r2SCAN on r2SCAN+rVV10 geometries run on clean NiSi(010) slab (Miller indices referred to the Pnma cell with b shortest), surface Ni atom (bonded to 4 Si, and to 2 C of the adsorbate; 0.2 Å above the adsorbate-free surface's top heavy atom) beside intact adsorbed acetylacetone (enol), adsorbed at an areal density of 0.89/nm² (remark: the thin slab distorts; the surface is metastable, as it has a lower form) finished: Q_Bader of Ni (ground state) = -0.35 e, Bader charge on Ni in the core-hole state, including the charge of the hole = 0.00 e
r2SCAN on r2SCAN+rVV10 geometries run on bare NiAl(110), surface Ni atom (bonded to 6 Al and 4 Ni, and to Hf of the adsorbate; 0.1 Å below the adsorbate-free surface's top heavy atom) beside intact adsorbed Hf(NMe2)4, coverage 1.08 per nm² finished: Q_Bader of Ni (ground state) = -2.04 e, Bader charge on Ni in the core-hole state, including the charge of the hole = -1.28 e